Computed values

β-NaS, neutral V_{Na} defect (site 2 of 2), 32-atom cell, Na-rich growth conditions by PBE (remark: doubtful: it includes the strain energy of another functional's geometry) -> ΔE_f 2.36 eV
ordered Sn0.5Ge0.5Se0.25S0.5Te0.25 (Pm) by PET-MAD-S 1.6 (machine-learned potential) (remark: doubtful: it includes the strain energy of another functional's geometry) -> formation enthalpy -0.25 eV/atom
GeCrTe3 (R-3) by WC (remark: doubtful: it includes the strain energy of another functional's geometry) -> formation enthalpy -0.11 eV/atom
rocksalt LaAs(001) slab (Fm-3m), 9.3-Å-thick slab by r2SCAN -> ionisation energy 3.79 eV
ordered In0.25Ga0.25Al0.5N(100) slab (I-4), 4.6-Å-thick slab by HSEsol -> electron affinity (EA) 3.28 eV
GeSSe (P2/m), free-standing 2D crystal, N = 5 layers by r2SCAN -> ionisation energy 5.92 eV
HfSSe, free-standing 2D crystal by LDA -> ionisation energy 5.81 eV
ordered Hf0.6Zr0.4N (R-3m), O_{N} defect (site 1 of 3), 6.67% O substitution by r2SCAN -> electronic density of states near the Fermi level (within about 0.4 eV) 0.315 states/eV per atom